RbKBrI [P4/mmm], +3.6% (001) biaxial strain by revPBE+D3 -> orientationally averaged effective hole mass (harmonic average) 1.654 mₑ, strain energy 9.057 meV atom⁻¹, average in-plane stress (tensile positive) 0.856 GPa
CdMg3S2Se2 [P3m1] by DFT-PBEsol -> average electron effective mass 0.19 mₑ
Mg2CuZnO4 [R3m] by HSE03 -> highest spin moment of any atom 0.648 Bohr magnetons
CdHgCl4 [P-4m2] by PET-OMat-S+D3(BJ) (machine-learned potential) -> enthalpy of formation -1.04 eV per atom
NaV4Mn3O12 [P-1] by PBE+U -> enthalpy of formation -2.31 eV per atom
Ta4CN3 [R-3m], at 7.5 GPa by DFT-PBEsol -> DOS within ~0.2 eV of E_F 0.355 states/eV per atom
NiCu [P-6m2], -2% biaxial strain in the (0001) plane by DFT-PBEsol (remark: doubtful) -> atomic volume 10.6 Å3/atom
ZrW5N6 [P-31m] by PET-OMat-S (machine-learned potential) (remark: without LO-TO splitting) -> highest optical phonon frequency at Γ 582 1/cm
MgSn3O4, atomically thin sheet by DFT-PBEsol (remark: doubtful) -> E_vac − E_VBM 5.40 eV
Zn5SSe3Te [Imm2], -0.8% (001) biaxial strain by DFT-PBE -> softest optical mode frequency at q = 0 (negative if unstable) 45.86 1/cm
trigonal Te [P3121], -1.5% (10-10) biaxial strain by DFT-PBE -> softest optical mode frequency at q = 0 (negative if unstable) 80.79 1/cm
CuPt-ordered InGaSb2 by DFT (r2SCAN) -> atomic volume 32.1 Å3/atom